Computed values

When aniline adsorbed on diamond(100)-(2×1), with one H on each dimer atom (coverage 0.99 per nm², intact) is calculated with RPBE-D3//r2SCAN+rVV10 (remark: not checked against measurements), the adsorption energy (negative if bound) is -0.47 eV. When interstitial Zn in diamond cubic Si (Fd-3m) (charge +1, spin 1/2, about Td symmetry, nucleus: Si with 4 Si at 2.35 to 2.36 Å, 4.72 Å from the atom with the most spin, mean of 4 alike) is calculated with r2SCAN on HSE06 geometries (remark: probably depends on the cell's size; the isotropic part lacks core polarization), the isotropic ²⁹Si hyperfine coupling a is -15.7 MHz and the axial ²⁹Si hyperfine coupling b (A∥ = a + 2b) is -0.31 MHz. When the ligand transfer F* + Al(CH3)3 → CH3* + AlF(CH3)2, which hands CH3 to a top Hf atom (originally bonded to 5 F and 3 O) on fluorinated monoclinic HfO2(-111), with 18.3 F per nm² (1.31 nm² cell) is calculated with HSE06-D3(BJ)//r2SCAN+rVV10 (remark: not checked against measurements; the starting site has a lower form; the surface is metastable, as it has a lower form), the adsorption energy before reaction (negative if bound) is -0.86 eV, the reaction energy (from the separated reactants to the separated products) is 0.17 eV, the reaction energy (from the separated reactants to the adsorbed products, before desorption) is -1.49 eV and the desorption energy of the gaseous product is 1.66 eV. When the gas-phase dissociative electron attachment e⁻ + GaMe2(NHtBu) → GaMe(NHtBu) + CH3⁻ is calculated with ωB97M-V//ωB97X-D3(BJ) (remark: not checked against measurements), the thermochemical threshold energy at 0 K is 3.21 eV.